formula	space group	theory	remark	energy of mixing from Co5Al3 and Co5In3 in the Im-3m structure [meV/atom]
Co₅AlIn₂	#139	GGA-PBEsol	doubtful: the cell and its end members may not have kept one structure	51.27